1. strontium dialuminate (space group C2/c): the Bethe-Salpeter equation (on r2SCAN's bands, from G0W0's gap) computed first bright exciton energy (based on the G0W0 gap) 6.27 eV
2. spinel zinc gallate (space group Fd-3m): the Bethe-Salpeter equation (on r2SCAN's bands, from G0W0's gap) computed first bright exciton energy (based on the G0W0 gap) 5.08 eV
3. β-SeO2 (space group Pmc21): the Bethe-Salpeter equation (on r2SCAN's bands, from G0W0's gap) computed first bright exciton energy (based on the G0W0 gap) 5.09 eV
4. Te2O5 (space group P21): the Bethe-Salpeter equation (on r2SCAN's bands, from G0W0's gap) computed first bright exciton energy (based on the G0W0 gap) 3.73 eV